We ran rigid-ion Morse (force field) on ordered Mg0.75Zn0.25O (Pm) and found that its energy relative to the composition-weighted average of ZnO and MgO in their R3m forms is -0.026 meV per atom.
We ran MS0 on ordered Mg0.625Zn0.375O (Pm) (remark: doubtful: it includes the strain energy of another functional's geometry) and found that its energy relative to the composition-weighted average of ZnO and MgO in their R3m forms is -10.61 meV per atom.